| Compound | Case | Functional | Remark | Result |
|---|---|---|---|---|
| disordered RuO2 layer on Ru(0001), with 3.8 OH per nm² (a model of ruthenium's native oxide) | bis(ethylcyclopentadienyl)ruthenium adsorbed on a full inhibitor layer of acetylacetone (enol) (bound by Hacac + OH* → C5H7O2* + H2O; 2.5 per nm²), less one molecule per cell,, 1.57 nm² cell | transition-state theory on optB88-vdW//r2SCAN+rVV10 | not checked against measurements; its electronic state is in doubt; one patch of a glass that a learned potential made; with estimated vibrations | activation energy for molecular desorption from the Arrhenius equation at 250 °C 1.43 eV; 150 °C rate constant for desorption as the intact molecule, as log10(k/s⁻¹) 1.2; 250 °C rate constant for desorption as the intact molecule, as log10(k/s⁻¹) 4.5; 350 °C rate constant for desorption as the intact molecule, as log10(k/s⁻¹) 6.7 |
| non-crystalline Al2O3 with 7.2 surface OH groups per square nanometer | MoO2Cl2 adsorbed on a full inhibitor layer of butylsilane (bound by SiH3(nBu) + H* → SiC4H11* + H2; 2.7 per nm²), less one molecule per cell,, 1.11 nm² cell | transition-state theory on r2SCAN+rVV10 | not checked against measurements; one patch of a glass that a learned potential made; the slab has a lower form; with estimated vibrations | activation energy for molecular desorption from the Arrhenius equation at 400 °C 0.80 eV; base-10 logarithm of the Arrhenius A factor for non-dissociative desorption in s⁻¹ at 400 °C 18.2; 250 °C rate constant for desorption as the intact molecule, as log10(k/s⁻¹) 10.5; 400 °C rate constant for desorption as the intact molecule, as log10(k/s⁻¹) 12.3 |
| bare noncrystalline HfO2 | bis(ethylcyclopentadienyl)ruthenium adsorbed, 1.19 nm² cell | transition-state theory on rev-vdW-DF2//r2SCAN+rVV10 | this method missed its lab check on desorption; crowded by its periodic images; one patch of a glass that a learned potential made | activation energy for molecular desorption from the Arrhenius equation at 250 °C 1.13 eV; 150 °C rate constant for desorption as the intact molecule, as log10(k/s⁻¹) 4.1; 250 °C rate constant for desorption as the intact molecule, as log10(k/s⁻¹) 6.7; 350 °C rate constant for desorption as the intact molecule, as log10(k/s⁻¹) 8.4; 450 °C rate constant for desorption as the intact molecule, as log10(k/s⁻¹) 9.6 |
| W-terminated WC(0001), bare | tricarbonyl(trimethylenemethane)ruthenium adsorbed, 0.88 nm² cell | transition-state theory on optB88-vdW//r2SCAN+rVV10 | not checked against measurements; the adsorbed molecule has a nearly broken bond | activation energy for molecular desorption from the Arrhenius equation at 250 °C 5.72 eV; 150 °C rate constant for desorption as the intact molecule, as log10(k/s⁻¹) -47.7; 250 °C rate constant for desorption as the intact molecule, as log10(k/s⁻¹) -34.7; 350 °C rate constant for desorption as the intact molecule, as log10(k/s⁻¹) -25.9; 450 °C rate constant for desorption as the intact molecule, as log10(k/s⁻¹) -19.5 |
| hydroxylated hexagonal La2O3(0001) (10.0 OH/nm²) | tetrakis(dimethylamido)hafnium adsorbed on a full inhibitor layer of aniline (bound by aniline + OH* → C6H6N* + H2O; 3.3 per nm²), 1.20 nm² cell | transition-state theory on HSE06-D3(BJ)//r2SCAN+rVV10 | not checked against measurements; the slab has a lower form; the surface has many forms, and lower ones may exist; with estimated vibrations | activation energy for molecular desorption from the Arrhenius equation at 250 °C 0.74 eV; 150 °C rate constant for desorption as the intact molecule, as log10(k/s⁻¹) 10.3; 250 °C rate constant for desorption as the intact molecule, as log10(k/s⁻¹) 12.0; 350 °C rate constant for desorption as the intact molecule, as log10(k/s⁻¹) 13.1 |
| OH-covered Cu2O(100) (5.6 bridging OH per nm²), a model for native Cu oxide | HfCl4 adsorbed on a full inhibitor layer of acetylacetone (enol) (bound by Hacac + OH* → C5H7O2* + H2O; 2.8 per nm²), less one molecule per cell,, 1.43 nm² cell | transition-state theory on HSE06-D3(BJ)//r2SCAN+rVV10 | not checked against measurements; with estimated vibrations | activation energy for molecular desorption from the Arrhenius equation at 250 °C 2.19 eV; 150 °C rate constant for desorption as the intact molecule, as log10(k/s⁻¹) -8.9; 250 °C rate constant for desorption as the intact molecule, as log10(k/s⁻¹) -3.9; 350 °C rate constant for desorption as the intact molecule, as log10(k/s⁻¹) -0.6 |
| amorphous MoO3 with 4.1 × 10¹⁴ OH/cm² (model of Mo native oxide) | MoCl5 adsorbed on a full inhibitor layer of pyridine (bound by pyridine → C5H4N* + H*; 2.0 per nm²), less one molecule per cell,, 1.46 nm² cell | transition-state theory on optB88-vdW//r2SCAN+rVV10 | not checked against measurements; its electronic state is in doubt; one patch of a glass that a learned potential made; with estimated vibrations | activation energy for molecular desorption from the Arrhenius equation at 400 °C 1.82 eV; 250 °C rate constant for desorption as the intact molecule, as log10(k/s⁻¹) 0.3; 400 °C rate constant for desorption as the intact molecule, as log10(k/s⁻¹) 4.3; 550 °C rate constant for desorption as the intact molecule, as log10(k/s⁻¹) 6.7 |
| non-crystalline SiO2 with 4.1 surface OH groups per square nanometer | HfCl4 adsorbed on a full inhibitor layer of (dimethylamino)dimethyl(octyl)silane (bound by SiMe2(nOct)(NMe2) + H* → SiC10H23* + C2H7N; 2.8 per nm²), less one molecule per cell,, 1.45 nm² cell | transition-state theory on rev-vdW-DF2//r2SCAN+rVV10 | not checked against measurements; one patch of a glass that a learned potential made; the reference layer relaxed to a lower form; the slab has a lower form; with estimated vibrations | activation energy for molecular desorption from the Arrhenius equation at 250 °C 0.72 eV; 150 °C rate constant for desorption as the intact molecule, as log10(k/s⁻¹) 8.8; 250 °C rate constant for desorption as the intact molecule, as log10(k/s⁻¹) 10.5; 350 °C rate constant for desorption as the intact molecule, as log10(k/s⁻¹) 11.6 |
| Si0.5Ge0.5(100) carrying OH on the Si and H on the Ge of each dimer, alternately on either side of the row | tetrakis(dimethylamido)hafnium adsorbed on a full inhibitor layer of (dimethylamino)trimethylsilane (bound by SiMe3(NMe2) + H* → SiC3H9* + C2H7N; 3.3 per nm²), less one molecule per cell,, 1.22 nm² cell | transition-state theory on r2SCAN+rVV10 | not checked against measurements; one random arrangement of the alloy; with estimated vibrations | activation energy for molecular desorption from the Arrhenius equation at 250 °C 0.68 eV; base-10 logarithm of the Arrhenius A factor for non-dissociative desorption in s⁻¹ at 250 °C 19.1; 150 °C rate constant for desorption as the intact molecule, as log10(k/s⁻¹) 11.0; 250 °C rate constant for desorption as the intact molecule, as log10(k/s⁻¹) 12.6 |
| hydroxylated wurtzite ZnO(0001) (5.6 bridging OH/nm²) | tetrakis(dimethylamido)hafnium adsorbed on a full inhibitor layer of (dimethylamino)trimethylsilane (bound by SiMe3(NMe2) + H* → SiC3H9* + C2H7N; 2.8 per nm²), less one molecule per cell,, 1.44 nm² cell | transition-state theory on r2SCAN+rVV10 | not checked against measurements; the polar slab has an unscreened field; with estimated vibrations | activation energy for molecular desorption from the Arrhenius equation at 250 °C 1.91 eV; base-10 logarithm of the Arrhenius A factor for non-dissociative desorption in s⁻¹ at 250 °C 24.5; 150 °C rate constant for desorption as the intact molecule, as log10(k/s⁻¹) 1.8; 250 °C rate constant for desorption as the intact molecule, as log10(k/s⁻¹) 6.2; 350 °C rate constant for desorption as the intact molecule, as log10(k/s⁻¹) 9.1 |
| pristine Cu(111) | (1-ethyl-1,4-cyclohexadiene)(ethylbenzene)ruthenium adsorbed on a full inhibitor layer of pyridine (bound by pyridine → C5H4N* + ½ H2; 4.7 per nm²), less one molecule per cell,, 1.48 nm² cell | transition-state theory on rev-vdW-DF2//r2SCAN+rVV10 | not checked against measurements; with estimated vibrations | activation energy for molecular desorption from the Arrhenius equation at 250 °C 0.69 eV; 150 °C rate constant for desorption as the intact molecule, as log10(k/s⁻¹) 10.9; 250 °C rate constant for desorption as the intact molecule, as log10(k/s⁻¹) 12.4 |
| bare TiN(100) surface | tricarbonyl(trimethylenemethane)ruthenium adsorbed on a full inhibitor layer of CF3C2H4SH (bound by CF3C2H4SH → C3H4SF3* + ½ H2; 5.6 per nm²), less one molecule per cell,, 1.78 nm² cell | transition-state theory on optB88-vdW//r2SCAN+rVV10 | not checked against measurements; its electronic state is in doubt; with estimated vibrations | activation energy for molecular desorption from the Arrhenius equation at 250 °C 0.66 eV; 150 °C rate constant for desorption as the intact molecule, as log10(k/s⁻¹) 9.6; 250 °C rate constant for desorption as the intact molecule, as log10(k/s⁻¹) 11.2; 350 °C rate constant for desorption as the intact molecule, as log10(k/s⁻¹) 12.2 |
| pristine Rh(111) | bis(ethylcyclopentadienyl)ruthenium adsorbed, 0.99 nm² cell | transition-state theory on r2SCAN+rVV10 | crowded by its periodic images; r2SCAN+rVV10's magnetism here may be an artefact; the adsorbed molecule has a nearly broken bond | activation energy for molecular desorption from the Arrhenius equation at 250 °C 2.69 eV; base-10 logarithm of the Arrhenius A factor for non-dissociative desorption in s⁻¹ at 250 °C 18.5; 150 °C rate constant for desorption as the intact molecule, as log10(k/s⁻¹) -13.6; 250 °C rate constant for desorption as the intact molecule, as log10(k/s⁻¹) -7.4; 350 °C rate constant for desorption as the intact molecule, as log10(k/s⁻¹) -3.3; 450 °C rate constant for desorption as the intact molecule, as log10(k/s⁻¹) -0.3 |
| pristine Ru(10-10) | bis(ethylcyclopentadienyl)ruthenium adsorbed on a full inhibitor layer of (dimethylamino)trimethylsilane (bound by SiMe3(NMe2) → SiC5H14N* + ½ H2; 2.2 per nm²), less one molecule per cell,, 0.92 nm² cell | transition-state theory on optB88-vdW//r2SCAN+rVV10 | not checked against measurements; crowded by its periodic images; its electronic state is in doubt; r2SCAN+rVV10's magnetism here may be an artefact; with estimated vibrations | activation energy for molecular desorption from the Arrhenius equation at 250 °C 1.35 eV; 150 °C rate constant for desorption as the intact molecule, as log10(k/s⁻¹) 2.2; 250 °C rate constant for desorption as the intact molecule, as log10(k/s⁻¹) 5.2; 350 °C rate constant for desorption as the intact molecule, as log10(k/s⁻¹) 7.3 |
| a-Ta2O5, 4.7 OH·nm⁻², with O-Ru(C5H5)* from ruthenocene (O-H* + RuCp2 → O-Ru(C5H5)* + CpH) | H2 adsorbed, 1.27 nm² cell | transition-state theory on optB88-vdW//r2SCAN+rVV10 | not checked against measurements; a bond of the adsorbed molecule is much longer than in the gas; one patch of a glass that a learned potential made; the reference surface relaxed to a lower form; the slab has a lower form | activation energy for molecular desorption from the Arrhenius equation at 250 °C 0.28 eV; 150 °C rate constant for desorption as the intact molecule, as log10(k/s⁻¹) 12.1; 250 °C rate constant for desorption as the intact molecule, as log10(k/s⁻¹) 12.8 |
| pristine Mo(110) | MoO2Cl2 adsorbed on a full inhibitor layer of (dimethylamino)dimethyl(3,3,3-trifluoropropyl)silane (bound by SiMe2(C2H4CF3)(NMe2) → SiC7H15NF3* + ½ H2; 2.0 per nm²), less one molecule per cell,, 1.54 nm² cell | transition-state theory on r2SCAN+rVV10 | not checked against measurements; with estimated vibrations | activation energy for molecular desorption from the Arrhenius equation at 400 °C 5.46 eV; base-10 logarithm of the Arrhenius A factor for non-dissociative desorption in s⁻¹ at 400 °C 18.2; 250 °C rate constant for desorption as the intact molecule, as log10(k/s⁻¹) -34.5; 400 °C rate constant for desorption as the intact molecule, as log10(k/s⁻¹) -22.7; 550 °C rate constant for desorption as the intact molecule, as log10(k/s⁻¹) -15.3 |